Computed values

PBEsol gives V2CuC (space group R3m, #160) an elastic Debye temperature θD of 447.8 K.
PBEsol predicts that L21 ZrCu2In (under 2 GPa) has a B0 of 142 GPa.
HSE06 gives Al3NP2 (space group Imm2, #44) (under 20 GPa) an a of 3.433 Å, a unit cell dimension b of 10.54 Å, a c of 4.764 Å, a crystallographic density Dx of 3.024 g/cm3, a mean NN distance of 1.980 Å and a minimum first-shell distance around N of 1.835 Å.
r2SCAN gives Ba4Tl3InP4 (space group Cm) a crystallographic density Dx of 6.013 g/cm3, a mean NN distance of 2.958 Å, an a of 23.30 Å, a unit cell dimension b of 4.510 Å, a c of 7.816 Å and a β (conventional cell) of 109.6 degrees.
PET-OMAD-S+D3(BJ) (machine-learned potential) predicts that Zr2SnS5Se (space group P3m1, #156) (under 3 GPa) (remark: without LO-TO splitting) has a highest Γ-point phonon frequency of 367 1/cm.
PBEsol gives Hf4AgZnN2 (space group P-6m2, #187) a B0 of 156 GPa.
BLYP predicts that SnGeMo2O8 (space group Imm2) (remark: not the ground state; doubtful: it includes the strain energy of another functional's geometry) has an excess enthalpy over a mechanical mixture of I41md SnMoO4 and I41md GeMoO4 of 8.174 meV per atom.
r2SCAN predicts that RhAlF6 (space group R-3) has a calculated lowest direct bandgap of 2.485 eV.
r2SCAN predicts that In3AlSb2Te6 (space group C2/m, #12) has a B0 of 32 GPa.
HSE06 predicts that Y2AlN3 (space group Immm, #71) has a largest normal-mode wavenumber at the simulation cell's Brillouin-zone center of 650.7 1/cm.
LDA predicts that Al4N3P (space group Pm, #6) has a hole effective mass (harmonic mean over directions) of 0.368 m_0.
PBEsol gives CaZn3O4 (space group R3m, #160) an E_f of -1.7 eV/atom.
r2SCAN predicts that AlB2-type NbB2 (space group P6/mmm) (-0.8% biaxial strain in the (10-10) plane) has a mean atomic volume of 9 Å³ per atom.
r2SCAN predicts that Fe2P-type Pt2Ge has an E_f of -0.4 eV/atom.
SG4 predicts that InGa2Se2 (space group R3m, #160) has an electronic density of states near the Fermi level (within about 0.2 eV) of 0.298 states/eV per atom.
r²SCAN+D3(BJ) gives MgScMoO4 (space group Imma) an E_f of -2.8 eV/atom.
PBEsol predicts that Hg6BeS2Se5 (space group R3m, #160) has a mean atomic volume of 26 Å³ per atom.
r2SCAN predicts that TaMoW3 (space group I4mm, #107) has a mean atomic volume of 16 Å³ per atom.
HSE06 predicts that Na3In2GaO6 (space group P-31m, #162) (+2% [0001] uniaxial strain, lateral dimensions fixed) has a calculated energy band gap of 3.7 eV.
rVV10 predicts that MoTeS4 (space group P2/m, #10) ((100) biaxial strain, ε = +3%) (remark: doubtful: it relaxed to a cell whose proportions differ from the given one's by over 8%; without LO-TO splitting) has a highest Γ-point phonon frequency of 290 1/cm.
r²SCAN-L predicts that VSi (space group Pnma) has an E_f of -0.3 eV/atom.
PBEsol predicts that KNa3O2 (space group P-4m2) has a mean atomic volume of 16 Å³ per atom.
PBEsol predicts that TiTaSi2 (space group Pmc2_1, #26) has a calculated energy band gap of 0.0 eV.
PBEsol predicts that CaAl2Ge2O8 (space group P-3, #147) has a static dielectric constant of 8.